- Cs3KCd2F9 [P-3m1]: r²SCAN Cd–F nearest-neighbor distance 2.14 angstrom, K–F nearest-neighbor distance 2.51 angstrom, Cs–F nearest-neighbor distance 3.16 angstrom
- cubic K$_{4}$CuPu$_{3}$O$_{12}$ [Im$\bar{3}$m]: r²SCAN Pu–O nearest-neighbor distance 1.91 angstrom, Cu–O nearest-neighbor distance 2.29 angstrom, K–O nearest-neighbor distance 2.97 angstrom
- trigonal Cs$_{3}$P$_{2}$Cl$_{9}$ [P$\bar{3}$m1]: r2SCAN+rVV10 P–Cl nearest-neighbor distance 2.23 angstrom, Cs–Cl nearest-neighbor distance 3.48 angstrom
- monoclinic BiMnIn$_{2}$Se$_{6}$ [C2/c]: r2SCAN+rVV10 Mn–Se nearest-neighbor distance 2.52 angstrom, In–Se nearest-neighbor distance 2.58 angstrom, Bi–Se nearest-neighbor distance 2.86 angstrom
- rhombohedral Ca$_{3}$PtO$_{6}$ [R$\bar{3}$]: r²SCAN Pt–O nearest-neighbor distance 1.96 angstrom, Ca–O nearest-neighbor distance 2.29 angstrom
- Ba3PuO6 [P21/c]: r²SCAN Pu–O nearest-neighbor distance 2.04 angstrom, Ba–O nearest-neighbor distance 2.61 angstrom
- rhombohedral Ni$_{6}$ZnAl$_{8}$ [R$\bar{3}$]: r²SCAN Ni–Al nearest-neighbor distance 2.41 angstrom, Ni–Zn nearest-neighbor distance 2.43 angstrom
- C12H12CoN10O10S2 [P-1]: r2SCAN+rVV10 C–H nearest-neighbor distance 1.08 angstrom, O–N nearest-neighbor distance 1.24 angstrom, C–N nearest-neighbor distance 1.31 angstrom, O–S nearest-neighbor distance 1.42 angstrom, Co–O nearest-neighbor distance 2.10 angstrom
- monoclinic CuN$_{4}$O$_{10}$ [P2$_{1}$/m]: r2SCAN+rVV10 N–O nearest-neighbor distance 1.09 angstrom, Cu–O nearest-neighbor distance 1.95 angstrom
- monoclinic Pd$_{3}$CuZn$_{6}$ [P2$_{1}$/m]: r²SCAN Cu–Zn nearest-neighbor distance 2.51 angstrom, Pd–Zn nearest-neighbor distance 2.56 angstrom, NN Zn–Zn separation 2.63 angstrom
- tetragonal ZrNiAu [I4mm]: r²SCAN Zr–Ni nearest-neighbor distance 2.74 angstrom, Zr–Au nearest-neighbor distance 2.76 angstrom
- monoclinic TaNb$_{4}$Pt [P2$_{1}$/m]: r²SCAN Ta–Pt nearest-neighbor distance 2.77 angstrom, NN Nb–Nb separation 2.80 angstrom